Task: estimate the HSE06 hybrid DFT result for CrRh₁₂Zn₃ (No. 123).
Answer: calculated electronic band gap 0.00 eV

Task: estimate the r2SCAN+rVV10 result for C₁₃H₁₄BrNO (No. 2).
Answer: calculated electronic band gap 2.80 eV

Q: What does HSE06 hybrid DFT give for K2TaVO6 (P4mm)?
A: The calculated electronic band gap is 2.03 eV.

Task: estimate the HSE06 hybrid DFT result for CaNi₃Si₂ (No. 12).
Answer: calculated electronic band gap 0.00 eV

Q: What does HSE06 hybrid DFT give for AgCd₂GaSe₄ (No. 121)?
A: The calculated electronic band gap is 1.44 eV.
Measurements on AgCd2GaSe4 (phase not stated) find a band gap of 1.7 eV (293 K, approximate value).

Q: What does HSE06 hybrid DFT give for AlMnNa₂S₄ (No. 82)?
A: The calculated electronic band gap is 1.74 eV.

Q: What does HSE06 hybrid DFT give for BaCs₂NpO₅ (No. 71)?
A: The calculated electronic band gap is 3.95 eV.

Task: estimate the HSE06 hybrid DFT result for C₁₄H₁₈Cl₃NO₂S (No. 4).
Answer: calculated electronic band gap 4.83 eV

Task: estimate the r2SCAN+U result for CrVO4 (P2/c).
Answer: calculated electronic band gap 1.08 eV
As measured, CrVO4 (phase II) has a band gap of 2.6 eV.

Task: estimate the HSE06 hybrid DFT result for InVO₄ (indium vanadate) (No. 141).
Answer: calculated electronic band gap 4.16 eV

Q: What does HSE06 hybrid DFT give for C₆H₄KN₃O₃S (No. 19)?
A: The calculated electronic band gap is 4.42 eV.

Q: What does HSE06 hybrid DFT give for seligmannite AsCuPbS₃?
A: The calculated electronic band gap is 1.72 eV.
Measurements on AsCuPbS3 (Pmn21) find a band gap of 1.31 eV (orthorhombic).